Calculated properties

Crystal, Space group, Case, Theory, Result
Co8RhPt, P21/m, "(2,2) superlattice", DFT-PBEsol, density of states N(E) averaged over approximately EF ± 0.4 eV 1.248 states/eV per atom; spin polarization around the Fermi energy -45.30 %; largest on-site spin moment 1.701 μ_B
ZrSeTe, P-3m1, -, BEEF-vdW, density of states N(E) averaged over approximately EF ± 0.4 eV 0.273 states/eV per atom
SnAu3, Imm2, -, DFT-PBEsol, volume 19 Å^3/atom
IrRu2Zr3, P4/mmm, -, v2-sregTM, density of states N(E) averaged over approximately EF ± 0.4 eV 0.610 states/eV per atom